Calculated properties

A sheet of WMoSe4 (+0.8% uniaxial strain along a shortest lattice vector) was studied in PET-OMat-S (machine-learned potential), where its energy relative to the unstrained structure equals 0.594 meV per atom and its 2D uniaxial stress σ (positive in tension) equals 0.744 N/m. MnLiC2O6 (No. 155) was studied in PBE, where its heat of formation equals -1.5 eV atom⁻¹. Within PBEsol, NbScBa2O6 (No. 123) (-1% biaxial strain in the (001) plane) (remark: doubtful) is found to have an electron effective mass of 0.42 m_0. Within LDA, a sheet of NbS2 is found to have a vacuum work function of 5.5 eV.